First-principles data

1. a single Mn adatom on bare InP(110): HSE06//r2SCAN+rVV10 (remark: the same calculation in r2SCAN+rVV10 missed its lab check on barriers; the adatom is metastable, as it's lower once it enters or rearranges the surface; it may sink or react before it hops) second-lowest directional hopping barrier for surface diffusion 1.033 eV